Simulation summary

Calculations on an O atom (bonded to 1 In and 3 Ga; to 1 In and 2 Ga without the defect; 3.31 Å from the defect) at an O vacancy (charge +2; the missing O was bonded to 2 In and 1 Ga; nearest metals Ga at 2.6 Å, In at 2.6 Å, In at 2.8 Å, In at 3.2 Å and In at 3.4 Å) in amorphous In-Ga oxide (In:Ga = 2:1) with r2SCAN meta-GGA (remark: such values missed their lab check; a learned potential made the glass; includes a lasting rearrangement of the glass) yield a quadrupole coupling C_Q of ¹⁷O of -3.07 MHz and a field-gradient asymmetry η of 0.70.
With r2SCAN+rVV10, we obtain for a C atom (in C2H6N; bonded to 3 H and N; one of 2 alike) of reacted Ta(NMe2)5 (split into C8H24N4Ta (on Ge) and C2H6N (on Ge)) on clean Ge(100)-p(2×2) with buckled dimers (adsorbate coverage of 0.78 per nm²) (remark: other products may be lower) a shortest bond length C-H of 1.09 Å, a longest bond length C-H of 1.11 Å, a bond length C-N of 1.45 Å and a height above the adsorbate-free surface's top heavy atom of 1.3 Å.
Calculations on a Ga_{Zr}-Ga_{Zr} pair in monoclinic zirconium(IV) oxide (No. 14) (charge state -2) with r2SCAN meta-GGA (remark: such values missed their lab check) yield an initial-state O 1s binding-energy shift from the perfect crystal (one atom 1.1 Å from the defect's centre) of -0.69 eV, an initial-state O 1s binding-energy shift from the perfect crystal (one atom 2.1 Å from the defect's centre, the lower in value of 2 sorts there) of -0.44 eV, an initial-state O 1s binding-energy shift from the perfect crystal (one atom 2.1 Å from the defect's centre, the higher in value of 2 sorts there) of -0.37 eV, an initial-state O 1s binding-energy shift from the perfect crystal (one atom 2.4 Å from the defect's centre) of -0.47 eV, an initial-state O 1s binding-energy shift from the perfect crystal (one atom 2.7 Å from the defect's centre) of -0.39 eV and an initial-state O 1s binding-energy shift from the perfect crystal (one atom 2.9 Å from the defect's centre, the lower in value of 2 sorts there) of -0.51 eV.
Calculations on a Cr_{Al} center in alpha-aluminum(III) oxide (RTA at 300 K, q = -1, S = 4/2, n_def = 1×10²⁰ cm⁻³, without phonon–carrier scattering) with PBEsol (partly with r2SCAN force constants) + T-matrix and Boltzmann transport (remark: the same calculation in r2SCAN missed its lab check on dopants that give free carriers; the defect's scattering is probably a little low; leaves out scattering by the defect's spin or reorientation; sensitive to a small gap between the defect's levels) yield a phonon frequency (below which 50% of the heat is carried) of 4.1 THz and a phonon mean free path (below which 50% of the heat is carried) of 47 nm.
Calculations on H interstitial migration in niobium diboride (NbB2) (No. 191) (H in 2-fold B coordination at the rate-determining saddle point for three-dimensional diffusion) with r2SCAN meta-GGA (remark: the real crystal is probably full of vacancies, unlike this ideal one) yield a vibrational energy ħω of H in the fixed host (lower of two modes across the path) of 207 meV and a vibrational energy ħω of H in the fixed host (higher of two modes across the path) of 222 meV.
With r2SCAN+rVV10, we obtain for OH/H2O-terminated GaN(0001) (3:1, one ligand on every top Ga) after HF adsorption at 3.8 nm⁻² (in-plane supercell area: 1.05 nm2) (remark: a rebuilt layer, which a real surface needn't reach; the polar slab has an unscreened field; the starting surface has a lower form) a highest occupied level of the slab's upper half (relative to vacuum) of -7.35 eV and a lowest unoccupied level of the slab's upper half (relative to vacuum) of -3.74 eV.
With DFT (PBEsol), we obtain for a Mg monomer at a close-packed step on Pt(100) (remark: the same calculation in r2SCAN+rVV10 missed its lab check on metal adatoms) an adsorption energy at the step's foot, from the free atom (negative if bound) of -4.164 eV.
With LAK on r2SCAN geometries, we obtain for 4H-SiC (P63mc) with a substitutional Se concentration of 3.0×10²¹/cm³ (6.25% of Si lattice sites) (charge-neutral periodic doping, quasicubic site bonded to 4 carbon atoms, cell fixed to the undoped r2SCAN lattice, dopant site symmetry m, no spin-orbit interaction) (remark: not checked against measurements; another form is close in energy, and other methods may prefer it) a shift on doping of the lowest level into which the valence band edge splits of -0.085 eV, a spectral weight of the lowest level into which the valence band edge splits of 44 %, a shift on doping of the second-lowest level into which the valence band edge splits of 0.040 eV and a spectral weight of the second-lowest level into which the valence band edge splits of 38 %.
With r2SCAN meta-GGA, we obtain for a Ga atom (bonded to 5 O; 2.77 Å from the defect) at interstitial H (charge -1; as a hydroxyl; nearest metals Ga at 2.5 Å, Zn at 2.7 Å, Ga at 2.8 Å, Zn at 2.9 Å and In at 2.9 Å) in a-InGaZnO (In:Ga:Zn = 1:3:6) (remark: such values missed their lab check; a learned potential made the glass; metals trap two of the electrons, and in HSE06 such forms are almost never as stable as charge +1; includes a lasting rearrangement of the glass) a quadrupole coupling C_Q of ⁷¹Ga of 24.0 MHz and a field-gradient asymmetry η of 0.53.
With DD-PBE0 on HSE06 geometries, we obtain for a Pd_{Zn} center in wurtzite zinc monoxide (charge 0, spin 1, about Cs symmetry, nucleus: Pd with 4 O at 2.12 to 2.14 Å, part of the defect and with the most spin) a net spin on the atom (in its Voronoi cell) of 1.396 electrons.
With RPBE, we obtain for a Ni monomer at a close-packed step on Al(100) (remark: the same calculation in r2SCAN+rVV10 missed its lab check on barriers; the adatom is metastable, as it's lower once it enters or rearranges the surface; it may sink or react before it hops) a hopping barrier on the upper terrace of 1.518 eV, a hopping barrier along the step's foot of 0.750 eV, a barrier for descending the step by a hop, from its upper edge of 0.628 eV, a Ehrlich-Schwoebel barrier by a hop (descent saddle less terrace saddle) of -0.837 eV, a barrier for descending the step by exchange, from its upper edge of 0.486 eV and a Ehrlich-Schwoebel barrier by exchange (descent saddle less terrace saddle) of -0.979 eV.
With ωB97M-V/SMD//B3LYP-D4, we obtain for the reaction in which HOCl in water oxidizes the silicon–germanium bond of the SiGe model cluster SiH2(GeH3)-GeH3 (extra explicit H2O: 3, etchant: 1 mol/L, mechanism: one-step oxidation) (remark: this method missed its lab check; the change with temperature is unreliable; only the oxidant's O transfer was searched, and its Cl transfer may be much faster; ωB97M-V's barriers for Ge and SiGe are far above those from measured etch rates) a Gibbs energy barrier at 80 °C (largest rise from the reactants or any minimum reached first) of 115.6 kJ/mol and a log10 of the Eyring rate per bond in s⁻¹ (80 °C, 1 mol/L of etchant) of -4.2.